First-principles data

The reaction C2F3O2* → C2F3O* + O* at a full inhibitor layer of CF3COOH (bound by CF3COOH → C2O2F3* + ½ H2; 6.3 per nm²) on bare Ru(0001) surface (surface cell area 1.57 nm²) was studied in transition-state theory on rev-vdW-DF2//r2SCAN+rVV10 (remark: r2SCAN+rVV10 missed its lab check on layers' densities and losses; the products may lie far above their lowest places; with estimated vibrations), where its log10 of the reverse rate constant in s⁻¹ (250 °C) equals 9.2.

Within rev-vdW-DF2//r2SCAN+rVV10, the reaction Co(CO)3(NO) → O* + C3CoNO3* at a full inhibitor layer of aniline (bound by aniline → C6H6N* + ½ H2; 4.5 per nm²), less one molecule per cell, on pristine TiN(100) (surface cell area 1.78 nm²) (remark: not checked against measurements) is found to have a reaction energy (from the separated reactants to the adsorbed products) of -1.24 eV.

Within transition-state theory on r2SCAN+rVV10, the reaction O-H* + Hf(NMe2)4 → O-Hf(NMe2)3* + HNMe2 (Hf(NMe2)4 = tetrakis(dimethylamido)hafnium) at a full inhibitor layer of p-toluidine (bound by toluidine + OH* → C7H8N* + H2O; 4.2 per nm²), less one molecule per cell, on a-HfO2 (6.7 OH/nm²) (A = 1.19 nm², P = 10 Pa) (remark: not checked against measurements; from a constrained structure, not a true saddle; one patch of a glass that a learned potential made; with estimated vibrations) is found to have a log10 of the net rate per site in s⁻¹, ignoring competing reactions (150 °C) of -29.0, a log10 of the net rate per site in s⁻¹, ignoring competing reactions (250 °C) of -24.5 and a log10 of the net rate per site in s⁻¹, ignoring competing reactions (350 °C) of -21.4.

Within rev-vdW-DF2//r2SCAN+rVV10, the reaction HfCp(OMe)3 → Hf(C5H5)(OMe)2* + OMe* (HfCp(OMe)3 = (cyclopentadienyl)trimethoxohafnium) at a full inhibitor layer of acetic acid (bound by AcOH → C2H3O2* + ½ H2; 6.7 per nm²), less one molecule per cell, on bare Cu(111) surface (surface cell area 1.48 nm²) (remark: not checked against measurements; the inhibitors move aside, over an unknown barrier) is found to have a transition-state energy (relative to the separated reactants) of 0.56 eV, an activation barrier (from the adsorbed state) of 1.19 eV, a shift of the transition-state energy by the inhibitor (inhibited less uninhibited surface, each at its best site) of 0.73 eV and a reaction energy (from the separated reactants to the adsorbed products) of -0.53 eV.